DFT results

CCSD(T)//ωB97X-D3(BJ) gives gas-phase ion-pair production with cation rearrangement (e⁻ + PbI₃ → PbI₂⁺ + I⁻ + e⁻) (remark: not checked against measurements) an E_th (thermochemical, 0 K) of 6.18 eV.
a collision-limit estimate on r²SCAN-D4//PBE0-D3(BJ) with Lindemann falloff predicts that the gas-phase reaction CoCp2 → CoCp + Cp (remark: not checked against measurements; a ground state's spin is unsure) has a decadic logarithm of the maximum rate coefficient in s⁻¹ at 300 °C in 100 Pa of N₂ of -15.3.
B3LYP-D4/C-PCM gives the aqueous cleavage of the Si-N bond of SiH3-NHSiH3 (a cluster model of hydrogen-rich nitride or polysilazane) by F⁻ (3 further explicit waters, etchant at 1 mol/L, associative path) (remark: this method missed its lab check; rough, as its top isn't a saddle; ωB97M-V's Si-N barriers are far below those from measured etch rates) a rise in G at 25 °C evaluated between the same two points as the ωB97M-V barrier of 87.8 kJ/mol.
dielectric-dependent range-separated hybrid r²SCAN predicts that an adatom of Pt on free-standing monolayer h-BN has a q at E_F = E_VBM + E_g/2 of 0.00 e, an upper end of the range of stable charges of 1 e and a most negative stable charge state of -1 e.
scalar-relativistic LDA gives an isolated pair of neutral Br and Rh atoms (lowest electronic state found, spin-unrestricted) (remark: unlike r2SCAN's) a N_α − N_β at R = 0.3 Å of 2.
CCSD(T) with measured sublimation enthalpies gives the reaction Rh(MeCp)(chd)(g) + 1/2 chd(g) → Rh(s) + 5/2 C6H6(g) + 2 H2(g) (chd: 1,3-cyclohexadiene) an enthalpy of reaction at 298 K of -0.41 eV.
DFT-HSE06 predicts that Al on Zn's site next to Li on Zn's site in InGaZnO4 [P2/m] (with its cations ordered, in its lowest form at each charge) (remark: the supercell may bias an open shell's anisotropy; not checked against measurements) has a formation energy change ΔE_form at the VBM for defect charge +1 and a -1.5% hydrostatic change in cell volume of -72 meV, a formation energy change ΔE_form at the VBM for defect charge +1 and a +1.5% hydrostatic change in cell volume of 61 meV, an E_form(ε_biax = -2%) − E_form(ε_biax = 0), (001) plane, q = +1, E_F = E_V of -286 meV, an E_form(ε_biax = +2%) − E_form(ε_biax = 0), (001) plane, q = +1, E_F = E_V of 241 meV, a ΔE_f (q = +1, E_F = E_VBM) at -1% strain under uniaxial stress along [100] of -31 meV and a ΔE_f (q = +1, E_F = E_VBM) at +1% strain under uniaxial stress along [100] of 29 meV.
DFT-r2SCAN gives an Ti atom inserted into amorphous TiN (geometry-optimized from the largest cavities, site average) (remark: a learned potential made the glass) a Ti Bader charge at the local minimum of 1.54 e, a V_B(Ti), relaxed site of 9.2 Å³, an on-site magnetic moment of titanium in its relaxed configuration of 0.0 μ_B and a separation of the titanium atom from its closest neighbor in the relaxed state of 1.96 Å.